{"compound": "Si2N2O", "system": "N PKA, sinoite structure with c < b < a, coordination 3 Si, 200-atom supercell at 0 K, recoil ≈3° away from [010], 26° from the nearest bond vector, path missing the N atom 2.8 Å ahead by 0.6 Å, one trajectory with a 27.1 eV recoil", "method": "r2SCAN molecular dynamics", "recoil atom displacement after 2.33 fs [Å]": 0.44, "recoil atom displacement after 3.51 fs [Å]": 0.63, "recoil atom displacement after 5.45 fs [Å]": 0.86, "recoil atom displacement after 8.03 fs [Å]": 1.05, "recoil atom displacement after 11.82 fs [Å]": 1.31, "recoil atom displacement after 17.12 fs [Å]": 1.60}
{"compound": "bare Al(111)", "system": "ordered monolayer of the phosphonic acid C12H27O3P (R-PO(OH)2 → RPO3* + H2, R = dodecyl), 3.63 molecules per nm², 1 per cell", "method": "optB88-vdW on rev-vdW-DF2 geometries", "remark": "not checked against measurements; a thicker slab binds a little more weakly", "energy of reaction per attached molecule starting from the unfunctionalised substrate and the gas (negative if downhill) [eV]": -4.72}
{"compound": "a free-standing (110) film of 6 cation layers cut from tetragonal (P42/nmc) Hf0.5Zr0.5O2", "system": "indexed on a 3.6 × 3.6 × 5.2 Å cell, Hf and Zr in alternate planes, with 1 × (O replaced by 2 Cl) on each face per 26 Å² cell", "method": "r2SCAN+rVV10", "remark": "not checked against measurements; the film left that phase as it relaxed, and what it became depends on the search", "interplanar spacing of cation planes 1 and 2, indexed from the surface with the higher vacuum energy level [Å]": 2.683, "interplanar spacing of cation planes 2 and 3, indexed from the surface with the higher vacuum energy level [Å]": 2.648, "interplanar spacing of cation planes 3 and 4, indexed from the surface with the higher vacuum energy level [Å]": 2.645, "interplanar spacing of cation planes 4 and 5, indexed from the surface with the higher vacuum energy level [Å]": 2.647, "interplanar spacing of cation planes 5 and 6, indexed from the surface with the higher vacuum energy level [Å]": 2.671}
{"compound": "the gas-phase protolysis HfCl4 + CH3CH2OH → Hf(CH3CH2O)Cl3 + HCl", "method": "CCSD(T)//ωB97X-D3(BJ)", "remark": "the same calculation in ωB97M-V missed its lab check on transition metals' reaction enthalpies", "ΔH_rxn at 298 K [kJ mol⁻¹]": -12.4}
{"compound": "IrO2", "space_group": "P4_2/mnm, No. 136", "system": "manganese diffusion via vacancies, on the Ir sublattice, in a pair with one Ir vacancy", "method": "r²SCAN", "manganese Bader net charge in the minimum-energy state [e]": 1.97, "Mn magnetic moment in the lowest-energy configuration [Bohr magnetons]": 2.65, "defect relaxation volume in the ground state [Å³]": -7.6, "d_min(Mn-O) in the lowest-energy configuration [Å]": 1.79}
{"compound": "monoclinic Hf0.5Zr0.5O2, space group P21/c, doped with barium (6.25% of cation sites) and containing 3.12% compensating oxygen vacancies", "system": "εxx = εyy = 0% referred to the polar phase's (111) plane, this phase's own lowest-energy orientation, one SQS realization, Hf15Zr15Ba2O62", "method": "PBEsol", "remark": "not checked against measurements", "smallest pseudocubic lattice constant [Å]": 5.132, "bpc (apc ≤ bpc ≤ cpc) [Å]": 5.164, "longest pseudocubic lattice constant [Å]": 5.435}
{"compound": "4H-SiC", "space_group": "P63mc", "system": "B on Si's site next to interstitial F, 4H polytype, charge -1, spin 1/2, on the quasi-cubic site of Si, about C1 symmetry", "method": "HSE06", "remark": "this charge is never the stable one", "net spin magnetization summed over all B sites [electrons]": 0.01, "net spin magnetization summed over all C sites [electrons]": 0.76, "net spin magnetization summed over all F sites [electrons]": 0.08, "net spin magnetization summed over all Si sites [electrons]": 0.15}
{"compound": "substitutional W on Al sites at the Al3Sc(111)/O-terminated α-quartz SiO2(0001) coincidence interface", "system": "substituting at the Al site of greatest compression, areal density one solute per 0.87 nm², 3:4 cell matching, rotation angle 30°, SiO2 in-plane strains of 1.7% and 1.7%", "method": "r²SCAN", "remark": "not checked against measurements; an idealized interface, with no sites tried inside the SiO2; the partner has distorted; a lower structure may exist", "segregation energy relative to a substitutional site in bulk Al3Sc (negative = favorable segregation) [eV]": 0.86}